rev-vdW-DF2 gives cleavage of chlorine from surface-bound SiClOCH₃, with SiOCH₃ and Cl both staying adsorbed, on TaSi₂(101̄2) terminated by silicon a Si–Cl distance in the transition state, breaking bond of 2.35 Å, an imaginary frequency of the transition state (magnitude, rigid slab) of 41 cm⁻¹, a net Bader charge on the adsorbate in the activated complex of -0.52 e and a zero-point energy correction to the forward activation energy of -0.02 eV.
DFT (PBEsol) gives Sb5/Ta(110) (unreacted with the surface) (remark: the same calculation in r2SCAN+rVV10 missed its lab check) an energy of the heaped or upright form less the flat-lying form of 4.93 eV.
DD-PBE0 on HSE06 geometries gives interstitial Ti in 4H-SiC (P63mc) (4H polytype, charge +2, spin 1, about C3v symmetry, nucleus: C with 4 Si at 1.88 to 1.89 Å, 4.81 Å from the atom with the most spin, mean of 6 alike) an isotropic HFCC for ¹³C of 2.72 MHz, a b(¹³C) (where A∥ = a + 2b) of 0.27 MHz and a N↑ − N↓ in the atom's Voronoi cell of 0.005 electrons.
LDA on r2SCAN+rVV10 geometries predicts that a vacant O site at the 180° domain wall lying in the (010) plane of the polar o-phase (Pca2₁) of HfO₂ (with the tetragonal pattern kept and the polar layers in register, charge +2, defect at (0.25, 0.75, 0.25) of the non-polar parent's cell, 3-fold O site, one defect per 106 Å² of wall, wall moving with oxygen staying in its cation tetrahedron) (remark: not checked against measurements; a lower form on the path isn't counted; uncorrected for its images' field, which can attract the wall) has a highest overall energy barrier for domain-wall motion past the defect in the easier direction of 0.778 eV and an overall migration barrier of the domain wall past the defect in the harder direction of 0.790 eV.
r2SCAN ΔSCF on r2SCAN+rVV10 geometries gives a surface Ru atom (bonded to 9 Ru, and to Cl of the adsorbate; level with the adsorbate-free surface's top heavy atom; one of 4 alike) beside reacted SiCl4 (split into Cl3Si (on Ru) and Cl (on Ru)) on bare Ru(0001) slab (coverage 0.99 per nm²) (remark: its lab check passed, but had no case like this; other products may be lower) a Ru 3d5/2 BE (vs. EF, one-point calibration to experiment) of 279.74 eV, a Ru 3d5/2 binding energy shift relative to the substrate peak of -0.25 eV, a Ru 3d5/2 XPS shift due to initial-state effects, measured from the substrate's own peak of -0.20 eV and a Ru 3d5/2 core-level shift from the substrate line (final-state part only) of -0.05 eV.
DFT (r2SCAN) gives B-substituted AlN in the rocksalt structure (B cation-site fraction 6.25%) (stress-free, one quasi-random Al45B3N48 cell) (remark: not checked against measurements) a lattice parameter a of 4.043 Å.
r2SCAN+rVV10 gives the reaction O-Hf(C5H5)(NMe2)2* + O3 → O-Hf(NMe2)2(C5H5O3)* (oxidant's insertion; following O-H* + HfCp(NMe2)3 → O-Hf(C5H5)(NMe2)2* + HNMe2; the grafted Hf is bonded to one O of the surface) on α-cristobalite SiO₂(101) surface with a single-silanol density of 4.9 nm⁻² (1.63 nm² cell) a Bader atomic charge Q(Hf) of the reacting atom in the transition-state structure of 2.39 e.
PBEsol on r2SCAN geometries predicts that [100](011) slip in molybdenum disilicide (I4/mmm) (between atomic planes 0.98 Å apart, under 2% compressive biaxial strain in the plane) (remark: not checked against measurements) has an unstable stacking-fault energy, relaxed only along the normal of 2243 mJ/m².
HSE06 (partly with r2SCAN force constants) + T-matrix and Boltzmann transport gives B on Ga's site in ZnInGaO4 (R3m) (ordered model, charge +2, B relaxed off the site, no free-carrier scattering, 1e20 defects/cm³, averaged over directions) (remark: the same calculation in r2SCAN missed its lab check on dopants that give free carriers; the real, disordered material conducts heat much less well) a lattice thermal conductivity at room temperature with defect scattering from the mass difference only of 24.6 W/mK.
r2SCAN with HSE06 band edges predicts that interstitial chromium (Crᵢ) in FeSi-type ruthenium monosilicide (remark: a lower state may be missing; a charge may not be stable; a further charge may be stable; this method missed its lab check) has a maximum stable charge state, q_max of 4 e.
PBE0-D3(BJ) predicts that gaseous NiCl2(AsH3) has a R(Ni-Cl), central atom-ligand of 2.111 Å, a R(Ni-As), central atom-ligand of 2.432 Å, an intrinsic atomic orbital charge on the central Ni of 1.07 e and a q(Ni) of the central atom from Bader analysis of 0.97 e.
DFT (r2SCAN) gives interstitial iron (Feᵢ) in cubic boron arsenide (F4̄3m) (neutral, 2 unpaired electrons) a radial distance R of the 4 nearest B atoms from Fe of 2.11 Å, a radial force constant kr between Fe and each of its 4 nearest B neighbours of 3.7 eV/Å², a radial distance R of the 6 nearest As atoms from Fe of 2.48 Å and a radial force constant kr between Fe and each of its 6 nearest As neighbours of 4.4 eV/Å².
PBEsol + Boltzmann transport with a constant mean free path predicts that AgZr₂ (I4/mmm) (r2SCAN structure) (remark: the same calculation in r2SCAN missed its lab check; the mean Hall coefficient's sign depends on the scattering that is assumed) has an initial slope dρ_H/dB of the ordinary Hall resistivity for B ∥ a at 295 K (negative if electron-like) of -0.791 ×10⁻¹⁰ m³/C, an ordinary part of the weak-field Hall coefficient at 295 K for H//c (RH < 0 if electron-like) of -2.93 ×10⁻¹⁰ m³/C and a direction-averaged ordinary low-field Hall coefficient RH at 295 K (negative for electrons) of -1.50 ×10⁻¹⁰ m³/C.
ωB97M-V//ωB97X-D3(BJ) gives the gas-phase dissociation GeH3(NHMe)⁺ → GeH2(NHMe) + H⁺ (remark: not checked against measurements) a dissociation energy (T = 0 K) of 8.58 eV.
DFT (r2SCAN) gives interstitial H next to interstitial H in monoclinic ZrO2 (P21/c) (in its lowest form at each charge) (remark: the pair may not be bound; not checked against measurements) a transition level (2+/0) above Ev of 2.70 eV, a dε(+2/0)/dP, referenced to the VBM of 14 meV/GPa and a ∂(E_CBM − ε(+2/0))/∂P of -14 meV/GPa.
PBE0-D3(BJ) gives the gas-phase reaction SbH2(OH) → SbH + H2O (remark: not checked against measurements; the products need a change of spin) a ΔH‡_298K for a single step of 195.7 kJ/mol and an entropy change from reactants to transition state at 298 K and 1 bar, one step of 4 J/(mol K).
r2SCAN+rVV10 gives aniline adsorbed on Si(100)-(2×1), with one OH and one H on each dimer, and every OH on the same side of the row (coverage 0.85 per nm², intact) a net QTAIM charge of the adsorbate of 0.05 e and a ΔE_vac on adsorption of -0.24 eV.
ωB97M-V//ωB97X-D3(BJ) predicts that the gas-phase reaction Zn(C₂H₅)₂ + HCOOH → Zn(C₂H₅)(HCOO) + C₂H₆ (remark: this method missed its lab check on activation energies) has a H(TS) − H(separated reactants) at 298 K on the singlet (S = 0) surface of -4.4 kJ/mol.
HSE06 ΔSCF on r2SCAN geometries gives an O atom (neighbours Zn at 1.93 Å (which has 4 O), Zn at 2.06 Å (4 O), Zn at 2.07 Å (4 O), In at 2.18 Å (5 O); 2.58 Å from the defect) at an O vacancy (charge +2; the missing O was bonded to 2 In and 2 Zn; nearest metals In at 2.2 Å, Zn at 2.3 Å, Zn at 2.4 Å, In at 2.5 Å and In at 3.4 Å) in amorphous 4:2:3 indium-gallium-zinc oxide (remark: not checked against measurements; a learned potential made the glass; without the cell's charged background, about 0.2 eV higher per unit of positive charge) an O 1s chemical shift in binding energy, referenced to the average of all O sites in the defect-free film of 0.11 eV.
ωB97M(2)//PBE0-D3(BJ) gives the gas-phase reaction Al(acac)3 + HF → AlF(acac)2 + Hacac (acac: acetylacetonato) (remark: not checked against measurements) a molar enthalpy of reaction, Δ_rH_m, at 298 K of 20.5 kJ/mol.
RPBE//rev-vdW-DF2 gives the reaction Al(dmap)* → Al* + dmap* on Al-terminated θ-CuAl2(001) (dmap: 1-dimethylamino-2-propoxide) (remark: DFT didn't follow the whole path) an energy barrier for the surface reaction from the adsorbed initial state of 1.12 eV.
DFT (r2SCAN) gives GaN (P63mc) with Si on 2.78% of the Ga sites (1.2×10²¹ cm⁻³) (periodic array of neutral dopants, at the undoped r2SCAN lattice) (remark: the same calculation in HSE06 missed its lab check) a relative SOC correction to m_opt for the undoped host with rigid bands at the same electron concentration n of 0.0 %.
DFT (r2SCAN) gives the (20-21) twin boundary in WC-type MoP (remark: not checked against measurements) a grain-boundary energy γGB of 1.602 J/m² and an excess volume per unit interface area of 0.04 Å.
HSE06 ΔSCF on r2SCAN+rVV10 geometries predicts that a surface In atom (bonded to 3 P; 0.7 Å below the surface's top heavy atom; one of 6 alike) of clean InP(110) surface has an In 3d5/2 binding energy shift relative to the substrate peak of 0.33 eV.